compound; symmetry; system; lab value; theory; remark; result
SrNiCu2Ga4; R-3m; -; -; DFT-HSE06; -; average DOS within approximately ±0.2 eV of the Fermi level 0.281 states/eV per atom
In3S4; P-1, triclinic; neutral B at an interstitial site, 35-atom cell; -; optB88-vdW; -; average DOS within approximately ±0.4 eV of the Fermi level 0.157 states/eV per atom
Nb4Mo3Fe; Pmmm; -; -; DFT-PBEsol; -; "cell parameter a 3.164 Å; unit-cell parameter b 4.467 Å; unit cell dimension c 8.889 Å; crystal density 9.455 g/cc; nearest-neighbor distance averaged over all atoms 2.691 Å; avg. distance from Fe to its 8 NNs 2.704 Å"
Mg4NiAu2; R-3m; (10-10) surface, 3.9 Å film; -; r2SCAN+rVV10; -; average DOS within approximately ±0.2 eV of the Fermi level 0.419 states/eV per atom
Rh2Pt; I4/mmm, tetragonal; -; -; MS1; -; average DOS within approximately ±0.4 eV of the Fermi level 1.373 states/eV per atom
Y3Rh2AuIn3; P31m, trigonal; neutral In on the Rh site, 27-atom cell; -; rVV10; -; average DOS within approximately ±0.4 eV of the Fermi level 0.594 states/eV per atom
MgLa2HfO6; R-3, rhombohedral; (11-20) face, 11.4 Å film; -; DFT-r2SCAN; -; valence band maximum below the vacuum level 6.05 eV
ZrIr2Zn; Fm-3m, cubic; substitutional Au impurity at the Ir site, 1 in 16; -; DFT-r2SCAN; -; substitutional energy 1.25 eV
Ti2ZnN; P6_3/mmc, hexagonal; substitutional Ir impurity at the Zn site, 1 in 8; -; SOGGA; doubtful: it includes the strain energy of another functional's geometry; substitutional energy -0.27 eV
Ga3Al2N2As3; R3m, rhombohedral; (11-20) face, 5.5 Å film; -; DFT-PBEsol; -; E_vac − E_CBM 4.57 eV
La3Pd3Ge; -; (010) film, about 9 Å thick (on the ordered crystal's own axes), with Lu for the outermost La; -; DFT-PBEsol; -; "nearest-neighbor distance averaged over all atoms 2.720 Å; out-of-plane distance between the outermost atoms 6.859 Å; first-neighbor distance from a substitutional site to the film's host atoms 2.848 Å"
Sc2InN3; P4/nmm, tetragonal; (100) face, 6.4 Å film; -; DFT-PBEsol; -; calculated band gap 0.00 eV
SrPd2In; P6_3/mmc, hexagonal; neutral vacant Sr site, 32-atom cell; -; r2SCAN+SOC; -; average DOS within approximately ±0.4 eV of the Fermi level 0.419 states/eV per atom
SmNi4Sn2; I4/mcm, tetragonal; (100) face, 7.6 Å film; -; DFT-PBEsol; -; "nearest-neighbor distance averaged over all atoms 2.545 Å; slab thickness between the outermost nuclei 6.357 Å; minimum nearest-neighbour distance 2.422 Å"
β-TaNO; P2_1/c, monoclinic; substitutional Zn impurity at the Ta site, 1 in 8; undoped TaNO (P21/c): band gap = 2.5 eV (approximate value); DFT-HSE06; -; "calculated largest eigenvalue gap in the neighborhood of the Fermi level 1.651 eV; calculated HOMO-LUMO gap 1.651 eV; total magnetization of the cell 1 μ_B; maximum site-projected spin moment 0.300 μ_B"
Ba2InO4; I4/mmm; (001) surface, 13.1 Å film; -; DFT-r2SCAN; -; average DOS within approximately ±0.2 eV of the Fermi level 1.171 states/eV per atom
Ga2V2O7; C2/m, monoclinic; (110) face, 4.9 Å film; -; HISS; doubtful: the cells may be in different spin or electronic states, so their differences needn't come from the stated change; E_vac − E_CBM 3.98 eV
GdFeC2; Amm2, orthorhombic; (010) face, 13.5 Å film; -; DFT-PBEsol; doubtful; "average DOS within approximately ±0.2 eV of the Fermi level 0.541 states/eV per atom; spin polarisation of the electronic states near the Fermi level -10.21 %; maximum site-projected spin moment 6.888 μ_B"
Pu; Fddd, orthorhombic; (001) face, 10.5 Å film; -; DFT-r2SCAN; -; vacuum work function 3.47 eV
Nb5Si3; I4/mcm, tetragonal; substitutional Au impurity at the Nb site (11-fold site), 10% Au; -; DFT-r2SCAN; -; "cell parameter a 6.610 Å; unit cell dimension c 11.86 Å; mean dopant-site bond length (CN = 11) 2.910 Å; volumetric strain based on volume per atom 0.526 %"
CaYPt2; Fm-3m; (110) surface, 9.7 Å film; -; DFT-HSE06; doubtful: it includes the strain energy of another functional's geometry; surface energy 0.91 J/m^2
MoVS4; -; atomically thin sheet; -; DFT-r2SCAN; -; average DOS within approximately ±0.4 eV of the Fermi level 0.495 states/eV per atom
Mg2LaSnGe; I4mm, tetragonal; (100) face, 8.8 Å film; -; DFT-PBEsol; -; average DOS within approximately ±0.2 eV of the Fermi level 0.660 states/eV per atom
In3Ga4As2Sb5; P1, triclinic; -; -; DFT-PBEsol; -; calculated HOMO-LUMO gap 0.000 eV
HfV8Mo2W; P3m1, trigonal; -; -; DFT (LDA); doubtful: it includes the strain energy of another functional's geometry; mixing energy relative to HfV8W3 and HfV8Mo3 in the P3m1 structure -0.831 meV atom⁻¹
Ba2HfNbO6; I4/mmm, tetragonal; substitutional Se impurity at the O site, 1 in 18; -; SevenNet-0 (machine-learned potential); -; substitutional energy 4.72 eV
TaPd9Zn2; P4/mmm, tetragonal; neutral vacant Pd site (site 4 of 4), 48-atom cell, from the pure elements; -; SevenNet-0 (machine-learned potential); -; formation energy E_f 1.44 eV
NbV4B6; Cmmm; Ta substituting for V (site 2 of 2), 1 in 16; -; DFT-r2SCAN; doubtful: it includes the strain energy of another functional's geometry; substitutional energy 0.28 eV
Ta4VMn5; P4/mmm, tetragonal; -; -; DFT-PBEsol; -; V/N 13.4 A^3/atom
V4Co3Os; Im-3m; -; -; DFT-HSE06; -; "average DOS within approximately ±0.4 eV of the Fermi level 0.401 states/eV per atom; spin polarisation of the electronic states near the Fermi level 68.55 %; maximum site-projected spin moment 1.804 μ_B"
Mg2Ni3O8; C2/m, monoclinic; substitutional S impurity at the O site (next to 1 Mg and 2 Ni), 1 in 16; -; DFT-r2SCAN; -; calculated HOMO-LUMO gap 0.000 eV
BaHfAs2O8; P-3, trigonal; substitutional Sb impurity at the As site, 1 in 6; -; DFT-HSE06; doubtful: it includes the strain energy of another functional's geometry; substitutional energy 1.28 eV